| crystal | space group | system | measured | functional | remark | result |
|---|---|---|---|---|---|---|
| Ta₂NbN₃ | P3 | ε = -2.4% along [11-20], all other strain components zero | - | r²SCAN | doubtful: the average over energy may be far from the value at the Fermi level itself, and can even change the other way | DOS near EF (about ±0.4 eV) 0.107 states/eV per atom |
| β′-ZnCu | - | - | - | GGA-PBEsol | - | DOS near EF (about ±0.2 eV) 0.244 states/eV per atom; Fermi velocity averaged over the Fermi surface 12.87 10⁵ m/s |
| Mg2TiSiO6 | R3 | at 9 GPa | - | MACE-MPA-0 (machine-learned potential) | - | mean atomic volume 9.3 Å^3/atom |
| MoAl₃ | P4/mmm | at the lattice parameters of CoAl₃ | unstrained MoAl3 (phase not stated): band gap 0 eV (metallic, no gap) | PBEsol+SOC | - | calculated energy band gap 0.00 eV |